{"formula": "Au5SiSb", "sg": "P4/mmm, #123", "xc": "DFT-r2SCAN", "absorption of a small sphere in water (400 to 700 nm) [μm²/μm³]": 12, "absorption of a small sphere in water (700 to 1350 nm) [μm²/μm³]": 3.8}
{"formula": "LaUCd2Sb2O2", "sg": "P4mm, #99", "xc": "DFT-r2SCAN", "net magnetic moment [μB per atom]": 0.38}
{"formula": "Ba2Sr8Ca", "sg": "C2/m, #12", "xc": "DFT-r2SCAN", "electrons per atom (filled shells, Ba 5p)": 6.0, "band centre from the Fermi level (filled shells, Ba 5p) [eV]": -14.61}
{"formula": "Tl4Y3BiTe8", "sg": "R-3m", "xc": "r²SCAN+rVV10", "electrons per atom (filled shells, Bi 6p)": 2.5, "electrons per atom (filled shells, Te 5s)": 1.7, "band centre from the valence band top (filled shells, Te 5s) [eV]": -11.20, "electrons per atom (filled shells, Te 5p)": 4.5, "band centre from the valence band top (filled shells, Te 5p) [eV]": -2.65}
{"formula": "Cu2CoB2O6", "sg": "P21/c, #14", "xc": "r²SCAN+U", "bulk modulus [GPa]": 112}
{"formula": "Ag2UW2O10", "sg": "Pnma", "xc": "DFT-HSE06", "calculated band gap [eV]": 2.72}
{"formula": "Zr2Co2Ge2C", "sg": "C2/m, #12", "xc": "DFT-r2SCAN", "nearest neighbours (Co–C) [Å]": 1.79, "nearest neighbours (Co–Ge) [Å]": 2.29, "nearest neighbours (Zr–C) [Å]": 2.43}
{"formula": "Sr2NiN2", "sg": "I4/mmm, #139", "xc": "DFT-r2SCAN", "mean Bader basin volume (Sr) [Å³]": 18.1, "mean Bader basin volume (Ni) [Å³]": 19.0, "mean Bader basin volume (N) [Å³]": 17.8}
{"formula": "AcFeTeO6", "sg": "P-31c, #163", "xc": "r²SCAN+U", "mean Bader charge (Fe) [e]": 1.94, "mean Bader charge (Ac) [e]": 2.44, "mean Bader charge (Te) [e]": 3.43, "mean Bader charge (O) [e]": -1.30}
{"formula": "Nb5W5Mo2", "sg": "C2/m, #12", "xc": "DFT-r2SCAN", "formation energy [eV per atom]": -0.07}
{"formula": "CsTlCo2Cl8", "sg": "P-1, #2", "xc": "r²SCAN+U+rVV10 shifted to the HSE06 gap", "refractive index at 589 nm (at 24° from a)": 1.94, "refractive index at 589 nm (at 41° from c)": 2.26, "refractive index at 589 nm (at 49° from b)": 2.36}
{"formula": "CaYIn", "sg": "P63/mmc, #194", "xc": "DFT-r2SCAN", "volume [Å³ per atom]": 29.2}
{"formula": "Zr4CuGa3", "sg": "Pmm2, #25", "xc": "DFT-r2SCAN", "nearest neighbours (Cu–Ga) [Å]": 2.49, "nearest neighbours (Ga–Ga) [Å]": 2.52, "nearest neighbours (Zr–Cu) [Å]": 2.80, "nearest neighbours (Zr–Ga) [Å]": 2.80}
{"formula": "Mg2ZrS4", "sg": "P4122, #91", "xc": "DFT-r2SCAN", "electron mass (in the ab plane) [m_e]": 0.90, "electron mass (along c) [m_e]": 0.71}
{"formula": "NiMnCr2O6", "sg": "R3", "xc": "DFT-HSE06", "calculated least direct gap [eV]": 2.99}
{"formula": "GaCrBr2F", "sg": "P4/mmm", "xc": "r²SCAN+U", "nearest neighbours (Cr–F) [Å]": 1.95, "nearest neighbours (Cr–Br) [Å]": 2.71, "nearest neighbours (Ga–Br) [Å]": 3.34}
{"formula": "K2BaHgAs2", "sg": "Pmc21, #26", "xc": "r²SCAN+rVV10", "interband ε2 (0.5 eV)": 1.4, "interband ε2 (0.75 eV)": 1.8, "interband ε2 (1 eV)": 2.5, "interband ε2 (1.25 eV)": 3.7, "interband ε2 (1.5 eV)": 5.1, "interband ε2 (2 eV)": 11}
{"formula": "Sc3Cu6Ga5", "sg": "Immm", "xc": "DFT-r2SCAN", "wavelength (dip in reflectance) [nm]": 390, "reflectance (dip in reflectance) [%]": 43}
{"formula": "Ta3W", "sg": "Pm-3n", "xc": "DFT-r2SCAN", "mean Bader basin volume (Ta) [Å³]": 16.4, "mean Bader basin volume (W) [Å³]": 21.9}
{"formula": "SrLaMnO4", "sg": "I4mm, #107", "xc": "r²SCAN+U", "elastic constant (C11) [GPa]": 242, "elastic constant (C12) [GPa]": 64.2, "elastic constant (C13) [GPa]": 126, "elastic constant (C33) [GPa]": 215, "elastic constant (C44) [GPa]": 81.8, "elastic constant (C66) [GPa]": 75.0}
{"formula": "SmEr3S6", "sg": "P21/m", "xc": "DFT-HSE06", "remark": "4f levels left out", "calculated least direct gap [eV]": 1.83}
{"formula": "TiMnFeGa", "sg": "F-43m", "xc": "DFT-r2SCAN", "remark": "metallic, and in good metals electrons carry most of the heat", "bulk over shear modulus": 1.84, "longitudinal sound speed [km/s]": 5.28, "transverse sound speed [km/s]": 2.96, "mean sound speed [km/s]": 3.30, "Debye temperature [K]": 410, "minimum lattice thermal conductivity [W/(m K)]": 1.1}
{"formula": "Ni12ZnB5", "sg": "Immm, #71", "xc": "DFT-r2SCAN", "elastic constant (C44) [GPa]": 78.1, "elastic constant (C55) [GPa]": 119, "elastic constant (C66) [GPa]": 109}
{"formula": "NbPd6Au", "sg": "P4/mmm, #123", "xc": "DFT-r2SCAN", "mean Bader charge (Nb) [e]": 1.59, "mean Bader charge (Pd) [e]": -0.23, "mean Bader charge (Au) [e]": -0.23}